We ran vdW-DF2 on Ti4WN5 (Immm) and found that its volume is 10.4 Å³/atom.
We ran DFT-LDA on MnI2 (C2/m) (+3.6% uniaxial strain along [010], other dimensions held) (remark: doubtful) and found that its hole mass (harmonic mean over directions) is 0.708 m_e.
We ran WC on Ca4AlBi (P4mm, #99) (remark: doubtful: it includes the strain energy of another functional's geometry) and found that its formation energy is -0.43 eV/atom.
We ran HSEsol on rhombohedral BaTiO3 and found that its theoretical band gap is 4.00 eV. When BaTiO3 (phase not stated) is measured, the band gap is 3.41 eV (polycrystal, thermal gap extrapolated to 0 K from high-temperature redox enthalpies, high-temperature equilibrium conductivity).
When Cd4SSeTe2 (Pm, #6) (at a pressure of 4 GPa) is calculated with HSE06 hybrid DFT, the theoretical band gap is 1.11 eV.
When YScAlN3 (I4mm) is calculated with DFT (PBEsol), the volume is 11.7 Å³/atom.
We ran HSE06 hybrid DFT on a 2D sheet of ZnSnBr6 and found that its ionization potential is 8.07 eV.
We ran DFT-LDA on HfSi3C2Ge2 (P3m1, #156) and found that its volume is 16.5 Å³/atom.
We ran revPBE on a 2D sheet of Bi2InSb3S9 (remark: doubtful: it includes the strain energy of another functional's geometry) and found that its formation energy is -0.26 eV/atom.
We ran r2SCAN meta-GGA on SnSi11 (C222, #21) ((001) plane strained biaxially by -0.75%) and found that its volume is 16.1 Å³/atom.
We ran DFT (PBE) on BeZnO2 (P3m1, #156) (remark: without LO-TO splitting) and found that its highest zone-center phonon is 821 cm-1.
We ran DFT (PBEsol) on CdZnSn2O6 (R3) and found that its volume is 12.2 Å³/atom.
We ran DFT (PBE) on Ru2RhPt (P3m1) and found that its volume is 14.4 Å³/atom.
We ran SCAN on Ti3VO8 (C2/m, #12) (remark: doubtful: it includes the strain energy of another functional's geometry) and found that its formation energy is -3.21 eV/atom.
When Sr3Re2FeO9 (P6_3mc, #186) is calculated with PBE+U, the lattice constant a is 5.720 Å and the lattice constant c is 13.87 Å.
We ran GFN1-xTB (tight binding) on fluorite-type CoSi2 (Fm-3m) (+1.6% biaxial strain in the (001) plane) and found that its lowest optical phonon at the zone centre (negative if imaginary) is 280.8 cm⁻¹.